{"compound": "CdNa2TeS", "space_group": "P3m1, #156", "method": "DFT-r2SCAN", "incompressibility [GPa]": 28}
{"compound": "Zn2VIO7", "space_group": "Pc", "method": "DFT-r2SCAN", "ρ [g/cc]": 4.90, "energy relative to the most stable decomposition products [meV atom⁻¹]": -7, "cohesive energy E_c [eV/atom]": 4.14}